r2SCAN+DMFT at 600 K with a fixed double counting, paramagnetic, from the conductivity under 0.5 eV predicts that beta-BMn has a plasma energy ħω_p from σ_1(ω) below 0.5 eV in dynamical mean-field theory of 4.53 eV.
r2SCAN+DMFT at 600 K with no U on the anions, paramagnetic, from the conductivity under 0.5 eV predicts that Co3In2O8 (space group #12) (double counting: following, bands: r2scan, kelvin: 600, wavelength: 5000) has a plasma energy ħω_p from σ_1(ω) below 0.5 eV in dynamical mean-field theory of 1.47 eV.